Calculated properties

When Re on Al's site in NiAl in Pm-3m is calculated with RPBE (remark: not checked against measurements; it's magnetic in only some functionals), the E_f − E_f,min for Re sites, Ni-rich limit bounded by zero native defect formation energy is 0.09 eV, the E_f − E_f,min for Re sites, Al-rich limit bounded by zero native defect formation energy is 1.90 eV and the formation energy relative to the most stable Re site, at the midpoint of the chemical potential range is 1.00 eV.